Simulation summary

ωB97M-V/SMD//B3LYP-D4 with no outer waters run on neutral complex [Zn(C4H2O4)(H2O)5] in water, octahedral, singlet, ligand bound by 1 carboxyl O; ligand, in any protonation state: maleate finished: Wiberg bond index between Zn and the carboxyl O of the ligand = 0.14, lowest Zn–OH2 Wiberg bond index = 0.10, Zn–H₂O Wiberg bond order (highest value) = 0.11
ωB97M-V/SMD//B3LYP-D4 with no outer waters run on [Zn(C6H4NO2)(H2O)4]⁺(aq), octahedral, singlet, ligand bound by 1 carboxyl O and 1 ring N; ligand, in any protonation state: picolinate finished: Wiberg bond index between Zn and the carboxyl O of the ligand = 0.12, ligand ring N–Zn Wiberg bond order = 0.15, lowest Zn–OH2 Wiberg bond index = 0.09, Zn–H₂O Wiberg bond order (highest value) = 0.11